Simulation summary

Formula; Space group; Case; Theory; Calculated VBM–CBM gap [eV]
Si2Sn; C2/m; -1% [001] uniaxial strain; PBE; 0.00